Computed values

* InGaZnO4 (amorphous), O atom (bonded to 2 In and 1 Ga; 3.55 Å from the defect) at an O vacancy holding one H (charge -1; as H on metal; the missing O was bonded to 2 In and 2 Zn; nearest metals In at 2.0 Å, Zn at 2.0 Å, In at 2.5 Å, Zn at 2.8 Å and Ga at 3.6 Å): HSE06 on r²SCAN geometries (remark: such values missed their lab check; a learned potential made the glass; it may ionize in a larger cell; metals trap two of the electrons, and in HSE06 such forms are almost never as stable as charge +1) nuclear quadrupole coupling constant C_Q of ¹⁷O 4.32 MHz